* EuB2O4 [No. 56], neutral B vacancy (V_B): r2SCAN change in net spin moment caused by a single vacancy -3 μ_B
* Ca4Bi2S7 [No. 166], neutral S vacancy (V_S): HSE06+D3 change in net spin moment caused by a single vacancy 0.00 μ_B
* Li7BiSe2 [No. 72], neutral Se vacancy (V_Se): r2SCAN change in net spin moment caused by a single vacancy 0.00 μ_B
* MgCo2S4 [Fd-3m], neutral S vacancy: r2SCAN change in net spin moment caused by a single vacancy 0.00 μ_B
* Hf3NiPt2Sn3 [No. 44], neutral Ni vacancy (V_Ni): r2SCAN change in net spin moment caused by a single vacancy 0.00 μ_B
* Y3BiO7 [No. 63], neutral O vacancy (V_O): r2SCAN change in net spin moment caused by a single vacancy 0.00 μ_B
* W4Ni5Pt3 [No. 3], neutral Ni vacancy (V_Ni): r2SCAN change in net spin moment caused by a single vacancy 0.00 μ_B
* LuTi2Ni4Pd5 [No. 123], neutral Ti vacancy (V_Ti): r2SCAN change in net spin moment caused by a single vacancy 1.86 μ_B
* AlGe3V8O16 [No. 115], neutral O vacancy (Vac_O): r2SCAN change in net spin moment caused by a single vacancy 0.27 μ_B
* LaBiAl2O6 [No. 146], neutral O vacancy (V_O): r2SCAN change in net spin moment caused by a single vacancy 0.00 μ_B
* FeGa(AsO4)2 [No. 5], neutral O vacancy (V_O): r²SCAN+U change in net spin moment caused by a single vacancy 0.00 μ_B
* TiNiSi-type MnCoGe, neutral Co vacancy (V_Co): r2SCAN change in net spin moment caused by a single vacancy -0.46 μ_B
* Sc7Ti22TaW3N33 [No. 8], neutral N vacancy (V_N): r2SCAN change in net spin moment caused by a single vacancy 0.00 μ_B
* MgHf(BO3)2 [R-3], neutral O vacancy: r2SCAN change in net spin moment caused by a single vacancy 0.00 μ_B
* NaTh2(AsO4)3 [No. 9], neutral O vacancy (V_O): r2SCAN change in net spin moment caused by a single vacancy 0.00 μ_B
* TlY3O6 [Ia-3], neutral O vacancy: HSE06 change in net spin moment caused by a single vacancy 0.00 μ_B
* CaY4AgAlBi [No. 69], neutral Bi vacancy (V_Bi): r2SCAN change in net spin moment caused by a single vacancy 0.00 μ_B
* KCu3WS4 [No. 4], neutral Cu vacancy (V_Cu): r2SCAN change in net spin moment caused by a single vacancy 0.60 μ_B
* Rb5Ba3WSb3O16 [No. 1], neutral O vacancy (V_O): r2SCAN change in net spin moment caused by a single vacancy 0.00 μ_B
* BaCa3Te4O16 [No. 3], neutral O vacancy (V_O): r2SCAN change in net spin moment caused by a single vacancy 0.00 μ_B
* Sr2LaAl2O7 [No. 139], neutral O vacancy (V_O): r2SCAN change in net spin moment caused by a single vacancy -2.16 μ_B
* Mn2Co2GaAl3 [No. 12], neutral Mn vacancy (V_Mn): r2SCAN change in net spin moment caused by a single vacancy 4.01 μ_B
* Fe2TeO6 [No. 136], neutral O vacancy (V_O): r²SCAN+rVV10 change in net spin moment caused by a single vacancy 0.00 μ_B
* Ta4Ni2Pt3 [No. 44], neutral Ni vacancy (V_Ni): r2SCAN change in net spin moment caused by a single vacancy 0.00 μ_B
* NaBaSr2GaSbAsTe2 [No. 14], neutral Te vacancy (V_Te): r²SCAN+rVV10 change in net spin moment caused by a single vacancy 0.00 μ_B
* ZrAs2O7 [No. 4], neutral O vacancy (V_O): r2SCAN change in net spin moment caused by a single vacancy 0.00 μ_B
* PbSc2S4 [No. 62], neutral Sc vacancy (V_Sc): r2SCAN change in net spin moment caused by a single vacancy 0.00 μ_B
* Ca8Cd7As6Se6 [Cm], neutral Se vacancy: r2SCAN change in net spin moment caused by a single vacancy 0.00 μ_B
* Li7Sr8Mg3Ga8Al14N31 [No. 1], neutral Ga vacancy (V_Ga): r2SCAN change in net spin moment caused by a single vacancy 1 μ_B
* In2Nb4N3 [No. 187], neutral In vacancy (V_In): r2SCAN change in net spin moment caused by a single vacancy 0.00 μ_B
* BaPt5 [No. 191], neutral Pt vacancy (V_Pt): r2SCAN change in net spin moment caused by a single vacancy 0.00 μ_B
* NaCu5V2O12 [No. 201], neutral O vacancy (Vac_O): r2SCAN change in net spin moment caused by a single vacancy -2 μ_B